Hf2InC MAX phase [P63/mmc] by PBEsol => ρ_max/ρ_min over crystal directions 4.93, lowest principal resistivity ρ_min at 300 K (phonon scattering only) 8.99 μΩ-cm, 300 K nanowire resistivity for a square cross section 8 nm on a side 18.7 μΩ-cm, τ_Drude(300 K) 24.2 fs, PBEsol plasma energy 4.06 eV, resistivity due to phonon scattering at 77 K, calculated with Ziman's formula 1.90 μΩ-cm